Computed values

Hydrogen at an interstitial site in triclinic disilver dimolybdate was studied in DFT-HSE06 (remark: further charges may be stable), where its (0/+1) donor level above the valence band equals 2.28 eV and its (0/+1) donor level below the conduction band equals 0.80 eV.
Within r2SCAN with HSE06 band edges, bismuth-site lead in Bi$_2$Sr$_2$O$_2$S$_3$ (space group C2/m, no. 12) (remark: further charges may be stable) is found to have a (-1/+1) transition level above the valence band of 0.10 eV and a (-1/+1) transition level below the conduction band of 1.98 eV.
Within PBE0, a scandium–vacancy defect pair (Sc$_{\mathrm{Al}}$–V$_{\mathrm{Al}}$) in wurtzite aluminium nitride (space group P6$_3$mc, no. 186) (remark: Sc_Al–v_Al can rearrange into a lower defect) is found to have a (0/+1) donor level above the valence band of 1.32 eV, a (-1/0) acceptor level above the valence band of 2.16 eV, a (-2/-1) double acceptor level above the valence band of 2.81 eV and a (-3/-2) triple acceptor level above the valence band of 3.15 eV.
An arsenic vacancy in LaAs$_2$ (lanthanum diarsenide) (space group P2$_1$/c, no. 14) (crystallographic site 4e, x/a = 0.46, y/b = 0.15, z/c = 0.67) was studied in DFT-HSE06 (remark: further charges may be stable), where its (0/+1) donor level above the valence band equals 0.39 eV and its (0/+1) donor level below the conduction band equals 0.01 eV.
Strontium-site lithium in TaMgLaSrO$_6$ (space group Pc, no. 7) was studied in DD-RSH-CAM, where its (-1/0) acceptor level above the valence band equals 1.96 eV and its (-1/0) acceptor level below the conduction band equals 5.22 eV.
Interstitial In in In2AlN3 (space group Cmc21) was studied in r2SCAN with HSE06 band edges (remark: further charges may be stable), where its (+1/+3) transition level above the valence band equals 1.88 eV and its (+1/+3) transition level below the conduction band equals 0.18 eV.
Ba vacancy in Ba2ZnTeO6 (space group R-3m) (site 6c at 0 0 0.28) was studied in r2SCAN with HSE06 band edges (remark: The perfect crystal gains by a distortion that a defect or a carrier set off in another calculation, so it is probably unstable at 0 K, and these numbers are for the undistorted form), where its (-2/-1) double acceptor level above the valence band equals 1.01 eV and its (-2/-1) double acceptor level below the conduction band equals 2.83 eV.
Within r2SCAN with HSE06 band edges, magnesium-site aluminum in Ba$_2$MgB$_2$O$_6$ (space group R$\bar{3}$m, no. 166) is found to have a (-1/+1) transition level above the valence band of 4.96 eV and a (-1/+1) transition level below the conduction band of 1.65 eV.
Within r2SCAN with HSE06 band edges, oxygen-site fluorine in CaIn$_2$O$_4$ (calcium indium oxide) (space group Fd$\bar{3}$m, no. 227) is found to have a (0/+1) donor level above the valence band of 3.51 eV and a (0/+1) donor level below the conduction band of 0.05 eV.
Zirconium-site aluminum in ZrOTe (space group P4/nmm, no. 129) was studied in DFT-HSE06, where its (-1/+1) transition level above the valence band equals 0.35 eV and its (-1/+1) transition level below the conduction band equals 0.94 eV.
An oxygen–yttrium defect pair (O$_{\mathrm{F}}$–Y$_{\mathrm{Ca}}$) in fluorite calcium difluoride was studied in PBE0 (remark: the host may rearrange around O_F–Y_Ca(-2)), where its (-2/0) transition level above the valence band equals 9.75 eV.
Hydrogen at an interstitial site in orthorhombic barium difluoride was studied in r2SCAN with HSE06 band edges, where its (-1/+1) transition level above the valence band equals 5.87 eV and its (-1/+1) transition level below the conduction band equals 3.25 eV.
An oxygen vacancy in ZrCa$_2$O$_4$ (space group Pbam, no. 55) (Wyckoff position 4g (0.23, 0.04, 0)) was studied in DFT-HSE06 (remark: further charges may be stable), where its (+1/+2) double donor level above the valence band equals 3.27 eV, its (+1/+2) double donor level below the conduction band equals 2.20 eV, its (0/+1) donor level above the valence band equals 4.14 eV and its (0/+1) donor level below the conduction band equals 1.33 eV.
Within r2SCAN with HSE06 band edges, a silicon vacancy in Ge$_7$Si$_{25}$ (space group P1, no. 1) (1a position with (x, y, z) = (0.87, 0.88, 0.13)) (remark: further charges may be stable) is found to have a (-2/-1) double acceptor level above the valence band of 0.89 eV and a (-2/-1) double acceptor level below the conduction band of 0.18 eV.
A magnesium–sulfur defect pair (Mg$_{\mathrm{Zn}}$–S$_{\mathrm{O}}$) in wurtzite zinc monoxide (space group P6$_3$mc, no. 186) was studied in PBE0, where its (0/+2) transition level above the valence band equals 0.43 eV.
Within DFT-HSE06, an oxygen vacancy in langasite-type SnGa$_5$La$_3$O$_{14}$ (Wyckoff position 6g (0.08, 0.23, 0.76)) (remark: further charges may be stable; By its imaginary polar vibration the perfect crystal would distort at 0 K, and these numbers are for the undistorted form) is found to have a (0/+2) transition level above the valence band of 3.09 eV and a (0/+2) transition level below the conduction band of 2.09 eV.
Se vacancy in Cu2HgSiTe2Se2 (space group C2) was studied in DD-RSH-CAM, where its (-1/0) acceptor level above the valence band equals 0.79 eV, its (-1/0) acceptor level below the conduction band equals 0.30 eV, its (-2/-1) double acceptor level above the valence band equals 1.08 eV and its (-2/-1) double acceptor level below the conduction band equals 0.01 eV.
Within r2SCAN with HSE06 band edges, P vacancy in NdPS (space group Pnma) (remark: 4f levels left out) is found to have a (+1/+2) double donor level above the valence band of 0.12 eV, a (+1/+2) double donor level below the conduction band of 0.64 eV, a (0/+1) donor level above the valence band of 0.13 eV, a (0/+1) donor level below the conduction band of 0.64 eV, a (-1/0) acceptor level above the valence band of 0.39 eV and a (-1/0) acceptor level below the conduction band of 0.37 eV.
Magnesium-site boron in B1 magnesium monoxide was studied in DFT-HSE06, where its (0/+1) donor level above the valence band equals 5.69 eV, its (0/+1) donor level below the conduction band equals 0.85 eV, its (-1/0) acceptor level above the valence band equals 6.22 eV and its (-1/0) acceptor level below the conduction band equals 0.32 eV.
Within r2SCAN with HSE06 band edges, zirconium-site aluminum in Zr$_3$HfO$_8$ (space group I$\bar{4}$2m, no. 121) (site 2b, x/a = 0, y/b = 0, z/c = 0.5) is found to have a (+2/+3) triple donor level above the valence band of 0.93 eV, a (+2/+3) triple donor level below the conduction band of 4.90 eV, a (+1/+2) double donor level above the valence band of 1.11 eV, a (+1/+2) double donor level below the conduction band of 4.71 eV, a (-1/+1) transition level above the valence band of 1.39 eV and a (-1/+1) transition level below the conduction band of 4.44 eV.
Magnesium-site lithium in Mg$_4$Bi$_2$O$_9$ (space group P$\bar{3}$c1, no. 165) (Wyckoff position 4d (1/3, 2/3, 0.31)) was studied in DFT-HSE06, where its (-1/0) acceptor level above the valence band equals 1.00 eV and its (-1/0) acceptor level below the conduction band equals 1.85 eV.
Within DFT-HSE06, antisite copper on the yttrium sublattice in CuYBaSe$_3$ (space group Cmcm, no. 63) (remark: further charges may be stable) is found to have a (-1/0) acceptor level above the valence band of 0.04 eV, a (-1/0) acceptor level below the conduction band of 1.73 eV, a (-2/-1) double acceptor level above the valence band of 0.53 eV and a (-2/-1) double acceptor level below the conduction band of 1.24 eV.
Gallium-site silicon in chalcopyrite silver selenogallate (space group I$\bar{4}$2d, no. 122) was studied in DD-RSH-CAM (remark: further charges may be stable), where its (0/+1) donor level above the valence band equals 1.85 eV and its (0/+1) donor level below the conduction band equals 0.01 eV.
Tin-site antimony in SnMg$_4$Se$_6$ (space group Cc, no. 9) was studied in r2SCAN+rVV10 with HSE06 band edges (remark: further charges may be stable), where its (-1/+1) transition level above the valence band equals 1.81 eV and its (-1/+1) transition level below the conduction band equals 0.87 eV.